crystal & space group & functional & cell parameter a [Å] & b lattice parameter [Å] & c-axis lattice parameter [Å] & density ρ [g/cc] & average nearest-neighbour interatomic distance [Å] \\
\hline
GeSiY & Cmcm & PBEsol & 3.964 & 15.98 & 3.798 & 5.234 & 2.676 \\